{"formula": "CoNiSi2", "sg": "Pmm2", "case": "uniaxial strain ∥ [001]: -1%", "xc": "PBEsol", "net moment [μB/atom]": 0.06}
{"formula": "CoAg", "sg": "P-6m2", "case": "magnetic ordering: ferromagnetic", "xc": "PBE", "net moment [μB/atom]": 0.88}